Computed values

the gas-phase silylation HfF4 + Si2Cl6 → Hf(SiCl3)F3 + SiCl3F | r2SCAN-D4//ωB97X-D3(BJ) (remark: not checked against measurements; an atom bridges the metal and another atom in the product) | reaction enthalpy at 298 K: 74.8 kJ/mol
Zn(C$_{2}$H$_{5}$)$_{2}$ adsorbed on Rh(111) with an Zn precoverage of 15.9 nm⁻², supercell area of 1.01 nm² | rev-vdW-DF2 (remark: this method missed its lab check on clean surfaces) | adsorption energy (negative if bound): -0.46 eV